Simulation summary

Formula; Case; Theory; Remark; Reaction energy (final less initial state) [eV]
V_O near the SiO2/4H-SiC interface, polar (0001) and (000-1) faces; 3.1 Å into the amorphous SiO2 from interface 1, the Si face, (0001), of 4H-SiC against SiO2, total charge 0, reaction: Si-Si + H2O → Si-OH + H-Si; RPBE; "one path at one site in one model; not checked against measurements"; -0.60
regular arsenic-arsenic bond near the interface of Al2O3 with the arsenic-terminated (001) face of In0.5Ga0.5As; 1.2 Å into the In0.5Ga0.5As from interface 2, the lower As-terminated (001) face of In0.5Ga0.5As against Al2O3, total charge 0, reaction: As-As + H2 → As-H + H-As; r2SCAN; "one path at one site in one model; not checked against measurements"; -0.08
intact Si–Si bond close to the SiO2/Si(001) interface; 0.2 Å into the amorphous SiO2 from interface 2, total charge 0, reaction: Si-Si + H2 → Si-H + H-Si; RPBE; "one path at one site in one model; not checked against measurements"; 0.36
O vacancy near the monoclinic-HfO2(001)/amorphous-SiO2 interface; 2.5 Å into the monoclinic HfO2 from interface 1, total charge 0, reaction: among the atoms of the O vacancy + H2, a step that breaks Hf-H and forms Hf-H and Hf-H; r2SCAN; "one path at one site in one model; the start was held apart, and is no minimum; the path dips below its end; the products have a lower arrangement; not checked against measurements"; -0.95
a Si dangling bond (backed by two Ge and one Si) near the interface of HfO2/SiO2 on Si0.75Ge0.25(001) strained to Si; 0.6 Å into the Si0.75Ge0.25 from interface 4, the lower (001) face of Si0.75Ge0.25 against SiO2, total charge 0, reaction: Si-H + H′2 → Si-H′ + HH′; HSE06; "one path at one site in one model; this method missed its lab check"; 0.00
near-interface oxygen vacancy in a-SiO2/a-InGaZnO4, structural model 2; 0.4 Å into the amorphous SiO2 from interface 1, total charge +2, reaction: H in the O vacancy + H on a nearby anion → the vacancy + H2; r2SCAN; "one path at one site in one model; the end is hardly a minimum; not checked against measurements"; 1.82
a regular Al-O bond near the interface of amorphous Al2O3 on amorphous InGaZnO4; 0.3 Å into the amorphous InGaZnO4 from interface 1, total charge 0, reaction: among the atoms of Al-O + H2, a step that breaks In-O, Zn-O, Zn-O and H-H and forms Zn-O, Zn-H, Zn-O and O-H; HISS; "one path at one site in one model; not checked against measurements"; 0.91
an O vacancy near the interface of amorphous HfO2 on amorphous InGa3Zn2O8; 1.0 Å into the amorphous HfO2 from interface 1, total charge 0, reaction: the O vacancy + H2 → 2 H on its cations; HISS; "one path at one site in one model; the H2 is bound to the site; an end point may not be fully relaxed; the path dips below its end; the reactants have a lower arrangement; not checked against measurements"; -1.64